ωB97M(2)//PBE0-D3(BJ) gives the gas-phase reaction La(OEt)3 → LaH(OEt)2 + MeCHO (remark: not checked against measurements) a molar enthalpy of reaction, Δ_rH_m, at 298 K of 244.1 kJ/mol.

r²SCAN-D4//ωB97X-D3(BJ) predicts that the gas-phase reaction Hf(CH3O)3Cp + cyclo[OSiH2OSiH2] → Hf(OSiH2OSiH2OCH3)(CH3O)2Cp (second reactant: a molecular model of a siloxane ring of two Si; surface modeled: silica) (remark: not checked against measurements) has a H(products) − H(reactants) at 298 K of -166.2 kJ/mol.

CCSD(T)//PBE0-D3(BJ) gives the gas-phase reaction Be(NEtMe)2 → BeH(NEtMe) + MeN=CHMe (remark: not checked against measurements) a molar enthalpy of reaction, Δ_rH_m, at 298 K of 171.1 kJ/mol.

r²SCAN-D4//PBE0-D3(BJ) predicts that the gas-phase reaction Ni(iPr-dad)2 → Ni(iPr-dad) + iPr-dad (iPr-dad: 1,4-diisopropyl-1,4-diazabutadiene) (remark: not checked against measurements; a ground state's spin is unsure) has a 298 K enthalpy of reaction of 286.6 kJ/mol.

r²SCAN-D4//PBE0-D3(BJ) predicts that the gas-phase reaction Zr(NMe2)4 → ZrH(NMe2)3 + MeN=CH2 (remark: not checked against measurements) has a molar enthalpy of reaction, Δ_rH_m, at 298 K of 191.7 kJ/mol.

ωB97M-V//PBE0-D3(BJ) gives the gas-phase reaction TeEt2 → TeHEt + C2H4 (remark: not checked against measurements) a molar enthalpy of reaction, Δ_rH_m, at 298 K of 97.4 kJ/mol, a Gibbs free energy of reaction at 298 K and 1 bar of 48 kJ/mol, a Gibbs free energy of reaction at 500 K and 1 bar of 14 kJ/mol and a Gibbs free energy of reaction at 700 K and 1 bar of -21 kJ/mol.

PBE0-D3(BJ) predicts that the gas-phase reaction Al(Me-amd)(CH3)2 → Al(CH3)3 + CH3NCNCH3 (Me-amd: N,N'-dimethylacetamidinate) (remark: not checked against measurements) has a 298 K enthalpy of reaction of 272.1 kJ/mol and a ΔS_reaction (T = 298 K, P = 1 bar) of 204 J/(mol K).

CCSD(T)//PBE0-D3(BJ) gives the gas-phase reaction Ir(acac)(CO)2 + NH3 → Ir(NH2)(CO)2 + Hacac (acac: acetylacetonato) (remark: not checked against measurements) a molar enthalpy of reaction, Δ_rH_m, at 298 K of 139.0 kJ/mol.

RPBE//PBE0-D3(BJ) predicts that the gas-phase reaction Al(N(CH3)2)(C2H5)2 → Al(N(CH3)2) + CH3CH2CH2CH3 (remark: not checked against measurements) has a 298 K enthalpy of reaction of 72.4 kJ/mol.

ωB97M-V//PBE0-D3(BJ) predicts that the gas-phase reaction Ag(NEtMe) → AgH + MeN=CHMe (remark: not checked against measurements) has a molar enthalpy of reaction, Δ_rH_m, at 298 K of 16.3 kJ/mol, a Gibbs free energy of reaction at 298 K and 1 bar of -26 kJ/mol, a Gibbs free energy of reaction at 500 K and 1 bar of -55 kJ/mol and a Gibbs free energy of reaction at 700 K and 1 bar of -84 kJ/mol.

ωB97M-V//PBE0-D3(BJ) gives the gas-phase reaction CH3CHNC(CH3)NC(CH2)CH3 → CH3CHNCNC(CH2)CH3 + CH3 (remark: not checked against measurements) a 298 K enthalpy of reaction of 343.6 kJ/mol.

rev-vdW-DF2//PBE0-D3(BJ) gives the gas-phase reaction AlHI2 → AlI2 + H (remark: not checked against measurements) a 298 K enthalpy of reaction of 320.7 kJ/mol.

ωB97M-V//PBE0-D3(BJ) gives the gas-phase reaction Mo(C6H6)2 → Mo(C6H6) + C6H6 (remark: not checked against measurements; unsure, as CCSD(T) disagrees) a 298 K enthalpy of reaction of 326.7 kJ/mol.

r²SCAN-D4//PBE0-D3(BJ) predicts that the gas-phase reaction Zn(iBu)2 → ZnH(iBu) + Me2C=CH2 (remark: not checked against measurements) has a molar enthalpy of reaction, Δ_rH_m, at 298 K of 91.3 kJ/mol.

PBE0-D3(BJ) predicts that the gas-phase reaction HfCl4 + NH3 → HfCl3(NH2) + HCl (remark: not checked against measurements) has a molar enthalpy of reaction, Δ_rH_m, at 298 K of 76.3 kJ/mol and an entropy of reaction, ΔS_rxn (T = 298 K, P = 1 bar) of 28 J/(mol K).

r²SCAN-D4//ωB97X-D3(BJ) predicts that the gas-phase ligand exchange Ru(dmpd)2 + Al(CH3)3 → Ru(dmpd)(CH3) + Al(dmpd)(CH3)2 (dmpd: 2,4-dimethylpentadienyl) (remark: not checked against measurements) has a H(products) − H(reactants) at 298 K of 212.8 kJ/mol.

r²SCAN-D4//PBE0-D3(BJ) predicts that the gas-phase reaction V(NtBu)(OiPr)3 → V(NtBu)(OH)(OiPr)2 + propene (remark: not checked against measurements) has a molar enthalpy of reaction, Δ_rH_m, at 298 K of 79.4 kJ/mol.

CCSD(T)//ωB97X-D3(BJ) gives the bimolecular gas-phase exchange reaction SiCl(CH₃)₃ + SiH₃N(CH₃)₂ → Si(CH₃)₃(N(CH₃)₂) + SiH₃Cl (remark: not checked against measurements) a H(products) − H(reactants) at 298 K of 13.8 kJ/mol.

PW6B95-D3(BJ)//ωB97X-D3(BJ) predicts that the gas-phase ligand exchange Cu(Me-amd) + AlH3 → CuH + AlH2(Me-amd) (Me-amd: N,N'-dimethylacetamidinate) (remark: not checked against measurements) has a H(products) − H(reactants) at 298 K of -154.7 kJ/mol.

ωB97M(2)//PBE0-D3(BJ) predicts that the gas-phase reaction SiH3N(C(CH3)(NCH3))(CH3) → CH3NC(CH3)NCH2 + SiH4 (remark: not checked against measurements) has a 298 K enthalpy of reaction of 171.9 kJ/mol.

optB88-vdW//PBE0-D3(BJ) predicts that the gas-phase reaction cyclo[C(C(CH2)(CH3))CHCHC(CH3)CHCH] → cyclo[C(C(CH2)2)CHCHC(CH3)CHCH] + H has a 298 K enthalpy of reaction of 357.9 kJ/mol.

ωB97M-V//PBE0-D3(BJ) predicts that the gas-phase reaction Zr(NEt2)4 + H2S → Zr(NEt2)3(SH) + HNEt2 (remark: not checked against measurements) has a molar enthalpy of reaction, Δ_rH_m, at 298 K of -55.2 kJ/mol, a Gibbs free energy of reaction at 298 K and 1 bar of -64 kJ/mol, a Gibbs free energy of reaction at 500 K and 1 bar of -72 kJ/mol and a Gibbs free energy of reaction at 700 K and 1 bar of -81 kJ/mol.

PW6B95-D3(BJ)//ωB97X-D3(BJ) gives the gas-phase oxidative addition Ru(tmm)(CO)2 + SiH2Cl2 → RuH(SiHCl2)(tmm)(CO)2 (tmm: trimethylenemethane) (remark: the same calculation in ωB97M-V missed its lab check on transition metals' reaction enthalpies; a species has a lower, rearranged form; the bond is only partly broken in the product) a H(products) − H(reactants) at 298 K of -120.5 kJ/mol.

r²SCAN-D4//PBE0-D3(BJ) gives the gas-phase reaction ZnMe(NEtMe) → ZnHMe + MeN=CHMe (remark: not checked against measurements) a molar enthalpy of reaction, Δ_rH_m, at 298 K of 91.9 kJ/mol.

ωB97M(2)//PBE0-D3(BJ) gives the gas-phase reaction AsH2(SiMe3) → AsH + SiHMe3 (remark: not checked against measurements) a molar enthalpy of reaction, Δ_rH_m, at 298 K of 188.2 kJ/mol.

PW6B95-D3(BJ)//ωB97X-D3(BJ) gives the homogeneous gas reaction in which ZrF₄ and BH₃ swap ligands to yield ZrHF₃ and BH₂F (remark: not checked against measurements) a H(products) − H(reactants) at 298 K of 66.6 kJ/mol.

ωB97M-V//PBE0-D3(BJ) gives the gas-phase reaction WI3 → WI2 + I (remark: not checked against measurements) a 298 K enthalpy of reaction of 277.6 kJ/mol.

ωB97M-V//ωB97X-D3(BJ) gives the gas-phase reaction MoO₂Cl₂ + CH₃OH → MoO₂(CH₃O)Cl + HCl (remark: this method missed its lab check on transition metals' reaction enthalpies) a H(products) − H(reactants) at 298 K of 2.0 kJ/mol, a Δ_rG(100 °C, 1 bar) of 4.0 kJ/mol, a Δ_rG(200 °C, 1 bar) of 5.1 kJ/mol, a Δ_rG(300 °C, 1 bar) of 6.1 kJ/mol and a Δ_rG(400 °C, 1 bar) of 7.2 kJ/mol.

rev-vdW-DF2//PBE0-D3(BJ) gives the gas-phase reaction SiCl3I → SiCl3 + I a 298 K enthalpy of reaction of 281.4 kJ/mol.

rev-vdW-DF2//PBE0-D3(BJ) predicts that the gas-phase reaction vtms → SiH(CH3)3 + C2H2 (vtms: vinyltrimethylsilane, SiC5H12) (remark: not checked against measurements) has a 298 K enthalpy of reaction of 180.9 kJ/mol.

CCSD(T)//PBE0-D3(BJ) predicts that the gas-phase reaction GeCl3(NHiPr) → GeCl3(NH2) + propene (remark: not checked against measurements) has a molar enthalpy of reaction, Δ_rH_m, at 298 K of 70.9 kJ/mol.

RPBE//PBE0-D3(BJ) gives the gas-phase reaction CH3CHCCCH2 → CH2CCCCH2 + H2 (remark: not checked against measurements) a 298 K enthalpy of reaction of 127.4 kJ/mol.